First-principles data

Crystal & Symmetry & Case & Theory & Remark & Conduction band minimum below the vacuum level [eV] \\
\hline
Cu$_{3}$Nb$_{2}$O$_{8}$ (001) & P-1, triclinic & slab thickness = 11.5 Å & r²SCAN+D3(BJ) & not the ground state & 6.72 \\
Rb$_{2}$MgCl$_{2}$Br$_{2}$ (100) & I4/mmm, tetragonal & slab thickness = 7.5 Å & HSE & - & 1.70 \\
MgV2O2F8 & - & neutral V vacancy in a sheet, 26-atom cell & HSE03 & doubtful & 8.97 \\
Pb$_{4}$SnSe$_{5}$ (100) & Immm, orthorhombic & slab thickness = 4.3 Å & HSE & - & 3.06 \\